Calculated properties

Crystal  Symmetry  System  Theory  Remark  Result  experiment
CsCl-type CsBr  Pm-3m  -  SevenNet-0 (machine-learned potential)  -  formation enthalpy -1.9 eV atom⁻¹  formation enthalpy -405.8 kJ/mol (298 K)
CuPt-ordered Ga₂AsSb  -  (11-20) face, 6.3 Å thin film  DFT-PBE  -  theoretical smallest direct gap 0.508 eV  bulk GaAs0.5Sb0.5 (alloy, F-43m): band gap 0.81 eV
Si₃C₂Ge  #156  neutral Si self-interstitial, 24-atom simulation cell  DFT-PBEsol  -  DOS near EF (about ±0.4 eV) 0.198 states/eV per atom  -
CdI2-type HfS₂  -  freestanding sheet, 1 monolayer  DFT-r2SCAN  -  effective mass of electrons 0.45 m_e  -
FeCo₂Ni intermetallic  #119  (100) face, 7.0 Å thin film  EAM (force field)  -  E_surf 1.9 J/m2  -
SiGe  #8  (010) face, H-terminated 7.9 Å slab  DFT-PBEsol  -  valence band maximum below the vacuum level 4.6 eV  -
Sn₂GeSi  #160  -  DFT-PBE  -  VRH shear modulus G 32.12 GPa; VRH-averaged elastic modulus E 79.28 GPa; elastic stiffness constant C11 97.53 GPa; elastic stiffness constant C12 29.55 GPa; elastic stiffness constant C13 22.08 GPa; elastic stiffness constant C33 104.9 GPa  -
FeGe₂ (iron germanide)  #140  (101) face, 9.4 Å thin film  DFT-PBE  not the ground state  DOS near EF (about ±0.2 eV) 0.526 states/eV per atom; spin polarization near the Fermi level -32.25 %; largest on-site spin moment 1.793 μB  -
GaSe (gallium selenide)  #187  -  PBE+D3(BJ)  -  lattice parameter a 3.773 Å; lattice parameter c 15.87 Å  a = 3.755, c = 15.946 Å (ε (2H))
AlGa₃In₂Sb₂As₄  #8  -  MACE-MPA-0+D3(BJ) (machine-learned potential)  -  formation enthalpy -0.2 eV atom⁻¹  -
Sn₄Si₄C₅Ge₃  #6  N at the C position (next to 2 Si and 2 Sn), 1 out of 10  DFT (LDA)  doubtful: it includes the strain energy of another functional's geometry  substitutional energy -1.3 eV  -
GaAlO3  R32  neutral Ga vacancy, 40-atom cell, from the pure elements  DFT-PBEsol  -  ΔEf 9.0 eV  -
Ga₄AlAs₅ (gallium aluminum arsenide)  #82  (100) face, 9.0 Å thin film  DFT-PBEsol  -  valence band maximum below the vacuum level 4.9 eV  -
CsRbPt₃S₄ (cesium rubidium platinum sulfide)  #42  -  DFT-PBEsol  -  polycrystalline P-wave velocity 2.344 km s⁻¹; shear sound speed (polycrystalline) 1.179 km s⁻¹; Debye temperature from elastic constants 133.4 K  -
CsLiBr2  P4/nmm  (100) surface, 15.7 Å film  DFT-PBE  -  valence band maximum below the vacuum level 5.9 eV  -
Fe₂CoNi intermetallic  #123  -  vdW-DF-C09  -  total magnetic moment per atom 1.3 μ_B/atom  -